| Compound | System | Method | Remark | Quadrupolar coupling constant C_Q of ⁵⁹Co [MHz] |
|---|---|---|---|---|
| anatase (titanium dioxide) | Co-on-Ti substitution, charge +1, spin 1, about Cs symmetry, nucleus: Co with 6 O at 1.77 to 1.94 Å, part of the defect and with the most spin | r²SCAN on HSE06 geometries | not checked against measurements; a lower, rearranged state exists | -82.5 |
| zinc-blende Si0.5Ge0.5 | Co-on-Si substitution, an ordered alloy, charge -2, spin 3/2, about Td symmetry, nucleus: Co with 4 Ge at 2.36 Å, part of the defect and with the most spin | r²SCAN on HSE06 geometries | not checked against measurements | 0.00 |